When a neutral Ge antisite on the Sc site (site 3 of 3) in triclinic Sc$_5$GeSe$_5$ [P-1, triclinic] (33 atoms per supercell) is calculated with DFT-HSE06, the density of states within about 0.4 eV of the Fermi level is 0.169 states/eV per atom.

When S-site P in tetragonal SrCuSF [P4/nmm, tetragonal] (1/8 substitution) is calculated with PET-OMat-S (machine-learned potential), the substitution energy is 1.2 eV.

We ran DFT-PBEsol on a (0 1 0)-oriented orthorhombic Sr$_3$As$_2$ surface [Immm, orthorhombic] (8.9 Å thick) and found that its surface energy is 0.4 J/m2.

When a neutral Pt vacancy (site 2 of 5) in Pt5Cu4 [P1] (36-atom cell, Pt-rich) is calculated with PET-OMat-S (machine-learned potential), the formation energy is 1.3 eV.

We ran DFT-r2SCAN on hexagonal SrZn$_2$ [P6/mmm, hexagonal] and found that its density of states within about 0.2 eV of the Fermi level is 0.683 states/eV per atom and its mean Fermi velocity is 6.240 10⁵ m/s.

When tetragonal Sc$_5$GaTe$_4$ [I4/m, tetragonal] is calculated with DFT-HSE06, the density of states within about 0.4 eV of the Fermi level is 0.397 states/eV per atom.

We ran BEEF-vdW on a neutral Pd vacancy (site 1 of 5) in Pd12CuSb3 [P4/mmm] (32-atom cell, from the pure elements) (remark: doubtful: it includes the strain energy of another functional's geometry) and found that its formation energy is 1.0 eV.

We ran DFT-r2SCAN on tetragonal MnCoZn$_2$ [I4/mmm, tetragonal] and found that its net magnetic moment is 1.3 μB/atom.

We ran PET-MAD-S 1.6 (machine-learned potential) on hexagonal YAgAl [P-62m, hexagonal] and found that its bulk modulus is 75 GPa.

We ran DFT-PBEsol on Ru-site Ir in tetragonal SrRu$_2$P$_2$ [I4/mmm, tetragonal] (1/10 substitution) and found that its density of states within about 0.4 eV of the Fermi level is 0.339 states/eV per atom.

When Cd substituting for Ti in LiNbO3-type ZnTiO3 [R3c] (1 in 8) is calculated with DFT-HSE06, the lattice constant a is 5.112 Å, the lattice constant c is 13.94 Å, the mean distance from the doped site to its 3 nearest neighbours is 2.122 Å and the change in volume per atom is 2.816 %.

When NbSe2Cl2 [P-1] is calculated with HSE12, the calculated band gap is 2.3 eV.

We ran r2SCAN+SOC on Zr-site Sc in hexagonal ZrZn$_3$ [P6$_3$/mmc, hexagonal] (1/6 substitution) and found that its density of states within about 0.4 eV of the Fermi level is 0.381 states/eV per atom.

When a (11-20)-oriented trigonal NaRhS$_2$ surface [P-3m1, trigonal] (3.6 Å thick) is calculated with rSCAN (remark: doubtful: it includes the strain energy of another functional's geometry), the surface energy is 0.8 J/m2.

When LiFeCl4 [I-4] is calculated with HSE03, the calculated band gap is 3.3 eV.

We ran PET-OMat-S+D3(BJ) (machine-learned potential) on an ultrathin sheet of rhombohedral LaH$_2$Cl [R-3m, rhombohedral] (layer number N = 1) and found that its formation energy is -1.4 eV/atom.

When a neutral Al vacancy (site 2 of 6) in monoclinic YInAl$_6$N$_8$ [Pm, monoclinic] (32 atoms per supercell) is calculated with TASK, the calculated widest gap near the Fermi level is 1.478 eV and the calculated gap between filled and empty levels is 0.483 eV.

When a (0 1 0)-oriented orthorhombic Nb$_5$Cr surface [Cmmm, orthorhombic] (13.4 Å thick) is calculated with HSE12s, the work function is 4.7 eV.

We ran DFT-PBEsol on B-site Al in hexagonal MnB$_2$ [P6/mmm, hexagonal] (1/16 substitution) and found that its substitution energy is 3.5 eV.

We ran DFT-HSE06 on Cr substituting for Mn in MnBiAsO5 [P-1] (1 in 4) (remark: doubtful) and found that its calculated widest gap near the Fermi level is 2.406 eV.

When the (010) surface of Pb3TeO4I2 [Amm2] (5.7 Å film) is calculated with r2SCAN+rVV10, the surface energy is 0.6 J/m2.

When a (1 1 0)-oriented tetragonal Nb$_2$Rh$_3$Zn surface [P4/mmm, tetragonal] (8.1 Å thick) is calculated with r2SCAN+SOC, the density of states within about 0.2 eV of the Fermi level is 0.831 states/eV per atom.

We ran DFT-HSE06 on a (1 0 0)-oriented monoclinic Sr$_2$PtZn surface [P2$_1$/m, monoclinic] (11.5 Å thick) (remark: doubtful: it includes the strain energy of another functional's geometry) and found that its surface energy is 0.5 J/m2.

Experimentally, ZnSe (F-43m) has a surface energy of 0.6 J/m² ((110) face, fracture energy, fracture experiments). When a (11-20)-oriented rhombohedral ZnSe surface [R3m, rhombohedral] (6.0 Å thick) is calculated with PET-MAD-S 1.6 (machine-learned potential), the surface energy is 0.4 J/m2.